Calculated properties

formula & space group & functional & magnetic moment [μB/atom] \\
\hline
(C$_{4}$H$_{4}$N$_{2}$)(Br$_{2}$) & No. 12 & r²SCAN+D4 & 0.0 \\
Tl$_{2}$HgO$_{2}$ & No. 166 & r²SCAN+rVV10 & 0.0 \\
Be$_{2}$NbN$_{3}$ & No. 169 & DFT (r2SCAN) & 0.0 \\
Hf$_{5}$Si$_{3}$B & No. 193 & r²SCAN+rVV10 & 0.0 \\
scandium dihydride & No. 62 & DFT (PBE) & 0.0 \\
Hf$_{3}$Sb & No. 223 & DFT (PBE) & 0.0 \\
SrTi$_{2}$O$_{5}$ & No. 59 & DFT (r2SCAN) & 0.0 \\
NaFe$_{2}$NbO$_{6}$ & No. 146 & r²SCAN+U & 0.0 \\
CaGeB$_{3}$ & No. 10 & DFT (PBE) & 0.0 \\
FeAsP & Pmn21 & DFT (r2SCAN) & 0.0 \\
Ca2Mn2(CN2)N2 & R-3m & r²SCAN+rVV10 & 0.0 \\
LiSiP & No. 63 & LAK & 0.0 \\